Computed values

wurtzite ZnS, started as wurtzite by HSE06@PBE => calculated smallest direct gap 3.215 eV [observed: band gap 3.91 eV (2H, 2 K, gap at Gamma)]
SnSi$_{3}$ (P-4m2, tetragonal) by GW (G0W0@PBE) => calculated smallest direct gap 0.884 eV